Simulation summary

With HSE06 on r2SCAN+rVV10 geometries, we obtain for strontium-doped ZrO$_{2}$ in the polar Pca2_1 phase, Sr on 3.12% of cation sites with compensating V_O on 1.56% of O sites (ε = +1% (biaxial), (111) film, Zr$_{31}$SrO$_{63}$ SQS supercell, uniform P reversal, spacer and polar layers trading places) (remark: not checked against measurements) a switching barrier of 38.2 meV per formula unit.
With DFT (r2SCAN), we obtain for w-AlN:Dy with Dy at 4.17% of cation sites (zero pressure, single Al$_{46}$Dy$_{2}$N$_{48}$ SQS realization, uniform (no nucleation or domain walls) switching through the layered hexagonal structure) (remark: not checked against measurements) a switching barrier of 237.8 meV per formula unit, an energy of the reversed state relative to the start, with the dopants left in place of 0.0 meV per formula unit and a spontaneous polarization (half the charge switched along c) of 131.5 μC/cm².
With HSE06 on r2SCAN+rVV10 geometries, we obtain for polar orthorhombic (Pca21) HfO2 with Zr on 50% of the cation sites, with the dopants filling adjacent cation planes in turn, normal to the polar phase's b axis (stress-free, Hf16Zr16O64 cell, uniform polarization reversal with the polar and spacer layers swapping roles) (remark: not checked against measurements; may be too low, as this method's own top may lie elsewhere; another path to the same state is lower) a switching barrier of 50.3 meV per formula unit.
With DFT (LDA), we obtain for wurtzite GaN with In on 33.3% of the cation sites ((0001) film at -1% biaxial strain, one quasi-random Ga32In16N48 cell, lowest unconstrained path found for polarization reversal in 48 formula units) (remark: not checked against measurements) a switching barrier of 117.7 meV per formula unit.
Calculations on polar orthorhombic (Pca21) Hf0.5Zr0.5O2 with Ca on 3.12% of the cation sites and compensating vacancies on 1.56% of the O sites ((001) film at -1% biaxial strain, one quasi-random Zr16Hf15CaO63 cell, uniform polarization reversal with oxygen crossing the cation planes, through Pbcm) with r2SCAN+rVV10 (remark: not checked against measurements) yield a switching barrier of 148.1 meV per formula unit, an energy of the reversed state relative to the start, with the dopants left in place of 0.9 meV per formula unit and a spontaneous polarization (half the charge switched along c) of 65.4 μC/cm².
Calculations on polar orthorhombic (Pca21) Hf0.5Zr0.5O2 ((001) film at -2% biaxial strain, one quasi-random Hf16Zr16O64 cell, uniform polarization reversal with the polar and spacer layers swapping roles) with HSE06 on r2SCAN+rVV10 geometries (remark: not checked against measurements) yield a switching barrier of 60.8 meV per formula unit.
Calculations on polar orthorhombic (Pca21) ZrO2 with Mg on 3.12% of the cation sites and compensating vacancies on 1.56% of the O sites ((111) film at -2% biaxial strain, one quasi-random Zr31MgO63 cell, lowest unconstrained path found for polarization reversal in 32 formula units) with r2SCAN+rVV10 (remark: not checked against measurements; its saddle is one of uniform reversal) yield a switching barrier of 19.6 meV per formula unit.
With HSE06 on r2SCAN+rVV10 geometries, we obtain for Y-doped wurtzite AlN (25% of cations replaced), dopants in full columns along [0001] (Al$_{36}$Y$_{12}$N$_{48}$ cell at zero stress, uniform ferroelectric switching through the h-BN-like structure) (remark: not checked against measurements) a switching barrier of 298.3 meV per formula unit.
With HSE06 on r2SCAN+rVV10 geometries, we obtain for ZnO in the wurtzite structure with 2.08% of its O atoms removed without charge compensation (Zn$_{48}$O$_{47}$ cell at zero stress, uniform ferroelectric switching through the h-BN-like structure) (remark: not checked against measurements) a switching barrier of 131.9 meV per formula unit.
Calculations on strontium-doped HfO$_{2}$ in the polar Pca2_1 phase, Sr on 3.12% of cation sites with compensating V_O on 1.56% of O sites ((111)-oriented film at -1% biaxial strain, single Hf$_{31}$SrO$_{63}$ special quasirandom structure, lowest unconstrained polarization-switching path found for 32 formula units) with DFT (PBEsol) (remark: not checked against measurements) yield a switching barrier of 35.7 meV per formula unit.
With r2SCAN+rVV10, we obtain for wurtzite-structure GaN containing 8.33 at.% zinc and 4.17 at.% tantalum relative to total cations (zero pressure, single Ga$_{42}$Zn$_{4}$Ta$_{2}$N$_{48}$ SQS realization, uniform (no nucleation or domain walls) switching through the layered hexagonal structure) (remark: not checked against measurements) a switching barrier of 415.3 meV per formula unit, an energy of the reversed state relative to the start, with the dopants left in place of 2.2 meV per formula unit and a spontaneous polarization (half the charge switched along c) of 132.2 μC/cm².
Calculations on hexagonal wurtzite AlN having Zn on 18.8% of its cation sites and compensating vacancies on 6.25% of its N sites (zero pressure, single Al$_{39}$Zn$_{9}$N$_{45}$ SQS realization, uniform (no nucleation or domain walls) switching through the layered hexagonal structure) with DFT (LDA) (remark: not checked against measurements) yield a switching barrier of 152.3 meV per formula unit and an energy of the reversed state relative to the start, with the dopants left in place of 19.1 meV per formula unit.
With DFT (PBEsol), we obtain for O-doped wurtzite Al$_{0.67}$Sc$_{0.33}$N with O on 12.5% of anion sites and charge-compensating vacancies on 4.17% of cation sites (zero pressure, single Al$_{30}$Sc$_{16}$N$_{42}$O$_{6}$ SQS realization, uniform (no nucleation or domain walls) switching through the layered hexagonal structure) (remark: not checked against measurements) a switching barrier of 70.1 meV per formula unit and an energy of the reversed state relative to the start, with the dopants left in place of 20.8 meV per formula unit.
Calculations on gallium-doped Hf$_{0.5}$Zr$_{0.5}$O$_{2}$ in the polar Pca2_1 phase, Ga on 6.25% of cation sites with compensating V_O on 1.56% of O sites ((001)-oriented film at 0% epitaxial strain, biaxial, one Hf$_{15}$Zr$_{15}$Ga$_{2}$O$_{63}$ special quasirandom structure, uniform switching through the t-phase) with HSE06 on r2SCAN+rVV10 geometries (remark: not checked against measurements) yield a switching barrier of 41.0 meV per formula unit.
With DFT (r2SCAN), we obtain for wurtzite Al0.67Sc0.33N with Ca on 8.33% of the cation sites and O on 8.33% of the anion sites (stress-free, one quasi-random Al28Sc16Ca4N44O4 cell, uniform polarization reversal through the layered hexagonal structure) (remark: not checked against measurements) a switching barrier of 107.6 meV per formula unit, an energy of the reversed state relative to the start, with the dopants left in place of 14.4 meV per formula unit and a spontaneous polarization (half the charge switched along c) of 100.0 μC/cm².
Calculations on polar orthorhombic (Pca21) HfO2 with La on 6.25% of the cation sites, Gd on 6.25% of the cation sites and compensating vacancies on 3.12% of the O sites (stress-free, one quasi-random Hf28La2Gd2O62 cell, lowest unconstrained path found for polarization reversal in 32 formula units) with DFT (LDA) (remark: not checked against measurements) yield a switching barrier of 10.1 meV per formula unit.
Calculations on zinc-doped Hf$_{0.5}$Zr$_{0.5}$O$_{2}$ in the polar Pca2_1 phase, Zn on 3.12% of cation sites with compensating V_O on 1.56% of O sites (cell relaxed to zero stress, single Zr$_{16}$Hf$_{15}$ZnO$_{63}$ SQS, all units switched together through Pbcm, oxygen penetrating the cation planes) with DFT (LDA) (remark: not checked against measurements) yield a switching barrier of 141.1 meV per formula unit, an energy of the reversed state relative to the start, with the dopants left in place of 0.6 meV per formula unit and a spontaneous polarization (half the charge switched along c) of 66.3 μC/cm².
Calculations on polar o-ZrO$_{2}$ co-doped on the cation sublattice with Al (3.12%) and Ta (3.12%) (zero stress, single Zr$_{30}$AlTaO$_{64}$ SQS cell, homogeneous polarization switching with polar and spacer layers interchanged) with DFT (r2SCAN) (remark: not checked against measurements; another path to the same state is lower) yield a switching barrier of 52.5 meV per formula unit.
Calculations on polar orthorhombic (Pca21) HfO2 (stress-free, uniform polarization reversal with the polar and spacer layers swapping roles) with DFT (LDA) (remark: not checked against measurements; another path to the same state is lower) yield a switching barrier of 134.6 meV per formula unit.
With DFT (r2SCAN), we obtain for N-doped Pca2₁ Hf$_{0.5}$Zr$_{0.5}$O$_{2}$ with N substituting on 3.12% of the anion sublattice and compensating O vacancies on 1.56% of O sites (fully relaxed, one Hf$_{16}$Zr$_{16}$O$_{61}$N$_{2}$ SQS, uniform switching through the tetragonal P4_2/nmc structure) (remark: not checked against measurements) a switching barrier of 50.8 meV per formula unit, an energy of the reversed state relative to the start, with the dopants left in place of 11.4 meV per formula unit and a spontaneous polarization (half the charge switched along c) of 47.9 μC/cm².
Calculations on wurtzite Al0.67Sc0.33N with Ge on 6.25% of the cation sites and compensating vacancies on 2.08% of the cation sites (stress-free, one quasi-random Al28Sc16Ge3N48 cell, lowest unconstrained path found for polarization reversal in 48 formula units) with DFT (r2SCAN) (remark: not checked against measurements) yield a switching barrier of 63.7 meV per formula unit.
Calculations on La/F co-substituted polar orthorhombic Hf$_{0.5}$Zr$_{0.5}$O$_{2}$, La at 6.25% of the cation sublattice and F at 3.12% of the anion sublattice (cell relaxed to zero stress, single Hf$_{15}$Zr$_{15}$La$_{2}$O$_{62}$F$_{2}$ SQS, all units switched together through Pbcm, oxygen penetrating the cation planes) with r2SCAN+rVV10 (remark: not checked against measurements) yield a switching barrier of 147.7 meV per formula unit, an energy of the reversed state relative to the start, with the dopants left in place of 7.4 meV per formula unit and a spontaneous polarization (half the charge switched along c) of 66.6 μC/cm².
With r2SCAN+rVV10, we obtain for hexagonal wurtzite Al$_{0.67}$Sc$_{0.33}$N having Zn on 6.25% of its cation sites and compensating vacancies on 2.08% of its N sites (zero pressure, single Al$_{29}$Sc$_{16}$Zn$_{3}$N$_{47}$ SQS realization, uniform (no nucleation or domain walls) switching through the layered hexagonal structure) (remark: not checked against measurements) a switching barrier of 90.6 meV per formula unit and an energy of the reversed state relative to the start, with the dopants left in place of 24.2 meV per formula unit.
Calculations on wurtzite GaN with B on 16.7% of the cation sites ((0001) film at -1% biaxial strain, one quasi-random Ga40B8N48 cell, lowest unconstrained path found for polarization reversal in 48 formula units) with r2SCAN+rVV10 (remark: not checked against measurements) yield a switching barrier of 114.7 meV per formula unit.
With DFT (r2SCAN), we obtain for w-ZnO:Mg with Mg at 8.33% of cation sites (unstressed, one Zn$_{44}$Mg$_{4}$O$_{48}$ SQS, +P to −P along the lowest unconstrained path located, 48 f.u. switched) (remark: not checked against measurements) a switching barrier of 58.3 meV per formula unit.
Calculations on gadolinium-doped Hf$_{0.5}$Zr$_{0.5}$O$_{2}$ in the polar Pca2_1 phase, Gd on 6.25% of cation sites with compensating V_O on 1.56% of O sites ((001)-oriented film at +3% biaxial strain, single Hf$_{15}$Zr$_{15}$Gd$_{2}$O$_{63}$ special quasirandom structure, lowest unconstrained polarization-switching path found for 32 formula units) with r2SCAN+rVV10 (remark: not checked against measurements; the path passes a structure below both polar states; its saddle is one of uniform reversal) yield a switching barrier of 20.2 meV per formula unit.
With DFT (PBEsol), we obtain for wurtzite-structure AlN containing 12.5 at.% zinc and 4.17 at.% molybdenum relative to total cations (unstressed, one Al$_{40}$Zn$_{6}$Mo$_{2}$N$_{48}$ SQS, +P to −P along the lowest unconstrained path located, 48 f.u. switched) (remark: not checked against measurements) a switching barrier of 84.4 meV per formula unit.
Calculations on wurtzite GaN with Sc on 41.7% of the cation sites (stress-free, one quasi-random Ga28Sc20N48 cell, uniform polarization reversal through the layered hexagonal structure) with DFT (r2SCAN) (remark: not checked against measurements) yield a switching barrier of 147.7 meV per formula unit and an energy of the reversed state relative to the start, with the dopants left in place of -1.4 meV per formula unit.
With DFT (r2SCAN), we obtain for aluminum- and germanium-doped Pca2_1 Hf$_{0.5}$Zr$_{0.5}$O$_{2}$ with the two dopants on 6.25% and 3.12% of the cation sites respectively and 1.56% of the O sites vacant for charge compensation (cell relaxed to zero stress, single Zr$_{15}$Hf$_{14}$Al$_{2}$GeO$_{63}$ SQS, all units switched together through Pbcm, oxygen penetrating the cation planes) (remark: not checked against measurements) a switching barrier of 176.8 meV per formula unit, an energy of the reversed state relative to the start, with the dopants left in place of 12.1 meV per formula unit and a spontaneous polarization (half the charge switched along c) of 80.8 μC/cm².
With DFT (r2SCAN), we obtain for w-GaN:Sc with Sc at 8.33% of cation sites ((0001)-oriented film at -3% biaxial strain, single Ga$_{44}$Sc$_{4}$N$_{48}$ special quasirandom structure, lowest unconstrained polarization-switching path found for 48 formula units) (remark: not checked against measurements) a switching barrier of 115.4 meV per formula unit.
Calculations on wurtzite-structure GaN containing 25 at.% calcium and 25 at.% silicon relative to total cations (zero pressure, single Ga$_{24}$Ca$_{12}$Si$_{12}$N$_{48}$ SQS realization, uniform (no nucleation or domain walls) switching through the layered hexagonal structure) with DFT (r2SCAN) (remark: not checked against measurements) yield a switching barrier of 362.1 meV per formula unit, an energy of the reversed state relative to the start, with the dopants left in place of 5.2 meV per formula unit and a spontaneous polarization (half the charge switched along c) of 119.9 μC/cm².
With DFT (r2SCAN), we obtain for w-AlN:La with La at 16.7% of cation sites ((0001) thin film, in-plane biaxial strain +1%, one Al$_{40}$La$_{8}$N$_{48}$ quasirandom supercell, homogeneous ferroelectric switching along the path through the planar h-BN-like configuration) (remark: not checked against measurements) a switching barrier of 399.0 meV per formula unit, an energy of the reversed state relative to the start, with the dopants left in place of 10.5 meV per formula unit and a spontaneous polarization (half the charge switched along c) of 117.8 μC/cm².